Calculated properties

Formula; Symmetry; Case; Functional; Result
WNi; P4/mmm; -0.8% biaxial strain in the (001) plane; CHGNet 0.3.0 (machine-learned potential); "E_strain 1.083 meV per atom; average of the two in-plane principal stresses (tension taken as positive) -1.555 GPa"
WN2; Fd-3m; +3% uniaxial strain along [001]; PET-MAD-S 1.6 (machine-learned potential); "E_strain 3.079 meV per atom; tension-positive uniaxial stress 1.276 GPa"